DFT results

Formula	Space group	System	Functional	Result
Ca4NiZn	#15	-	DFT-r2SCAN	calcium 3d density of states at the Fermi energy per eV per calcium atom 0.48; nickel 3d density of states at the Fermi energy per eV per nickel atom 0.21; zinc 3d density of states at the Fermi energy per eV per zinc atom 0.004
Co2V2O5(SeO3)2	#11	-	r²SCAN+U	electron effective mass m* 2.40 m₀
LaAgOS	#54	-	DFT-r2SCAN	electron effective mass along a 1.4 m₀; electron effective mass along the b axis 1.5 m₀; me*[001] 3.8 m₀
Zr3CuC	#63	-	DFT-r2SCAN	unscreened intraband plasma energy 2.85 eV; smallest principal Drude plasma energy ħω_p 2.60 eV; lowest-energy plasmon 16.93 eV; Q_LSP (−ε′/ε″) at 633 nm 0.36; αs (opaque sample) 46 %; daylight transmission at 10 nm thickness 38 %
La4PTeSe2	#10	-	r²SCAN+rVV10	N(EF) with SOC 0.46 per eV per atom
Tl2(HF2)F	Immm	-	r²SCAN+rVV10 shifted to the HSE06 gap	threshold energy for direct absorption of 1 per micrometer 4.32 eV; calculated absorption edge offset above Eg 0.35 eV; threshold energy for direct absorption of 10 per micrometer 4.61 eV; direct-transition absorption coefficient α(589 nm) 0.00 per μm; maximum theoretical PV efficiency for a 0.5-micrometer-thick absorber (direct absorption only) 0.0 %
(NH4)2SO3·H2O	#14	-	r²SCAN+rVV10	number of electrons in occupied 2p states per O atom 5.0; band center ε_2p − E_VBM of occupied O states -3.32 eV
Ba2ScMg3Sn4	#115	-	DFT-r2SCAN	mean imaginary dielectric constant ε₂ due to interband transitions at wavelengths of 800 to 2500 nm 9.2
NaAgHfF6	#163	-	DFT-r2SCAN	me* in the ab plane 0.67 m₀; me*[001] 0.65 m₀
C6H3N3O9	#4	-	r²SCAN + SOC	hole-band spin splitting 0.00 meV; conduction-band spin splitting 0.00 meV
Sr2PtCl8	C2/m	-	r²SCAN+rVV10	DOS effective mass md* of the conduction band 2.1 m₀; conduction band effective density of states Nc at 300 K 7.5e+19 per cm³; gap to the next-higher conduction band 0.54 eV; hole effective mass mp* 3.2 m₀; valence band DOS mass 5.7 m₀; effective DOS Nv (T = 300 K) 3.4e+20 per cm³
Ru2RhPt	#51	99Ru Mössbauer spectrum	DFT-r2SCAN	average isomer shift relative to Ru metal -0.03 mm/s
Pd3PtGe2	Ibam	-	DFT-r2SCAN	ρλ product along the least favorable axis 51.0 ×10⁻¹⁶ Ω m²
C12H22Au2Cl6F4P2	C2/m	-	r²SCAN+rVV10	Au–Cl nearest-neighbor distance 2.29 angstrom
Y4PtAg3	Pmm2	-	DFT-r2SCAN	small-sphere absorption in water over the 400–700 nm range 30 μm²/μm³; small-sphere absorption in water over the 700–1350 nm range 5.7 μm²/μm³
Y2GeSi	#11	-	DFT-r2SCAN	D(EF) 0.46 per eV per atom
NaTl2VCl6	#12	-	r²SCAN+U+rVV10	average Bader charge of Na 0.87 e; average Bader charge of Tl 0.79 e; average Bader charge of V 1.77 e; average Bader charge of Cl -0.70 e
KMg2(HPO4)(PO4)·15H2O	#1	-	r²SCAN+rVV10	number of electrons in occupied 2p states per O atom 5.1; band center ε_2p − E_VBM of occupied O states -3.29 eV
C4H7N3O	P21/c	-	r²SCAN+rVV10	electron effective mass m* 2.50 m₀
BaMnRuO6	#149	-	r²SCAN+U	calculated band-gap energy 0.1 eV
Ti2Ni3Cu2	C2/m	-	DFT-r2SCAN	imaginary part of the dielectric constant due to interband transitions at 0.5 eV 26; imaginary part of the dielectric constant due to interband transitions at 0.75 eV 31; imaginary part of the dielectric constant due to interband transitions at 1 eV 32; imaginary part of the dielectric constant due to interband transitions at 1.25 eV 29; imaginary part of the dielectric constant due to interband transitions at 1.5 eV 29; imaginary part of the dielectric constant due to interband transitions at 2 eV 30
K8As2Te	Immm	-	r²SCAN + SOC	hole-band spin splitting 0.00 meV; coefficient α of the SOC-induced valence-band spin splitting 0.00 eV Å; conduction-band spin splitting 0.00 meV; conduction-band spin-splitting coefficient α 0.00 eV Å
TiVPd	#129	-	DFT-r2SCAN	imaginary part of the dielectric constant due to interband transitions at 3 eV 21; imaginary part of the dielectric constant due to interband transitions at 5 eV 11
KLiS	#129	-	DFT-r2SCAN	hydrostatic pressure coefficient of the energy gap 163 meV/GPa; calculated ∂Eg/∂(ln V) -5.00 eV; calculated volume deformation potential of the minimum direct band gap -5.24 eV; bulk modulus B 30.6 GPa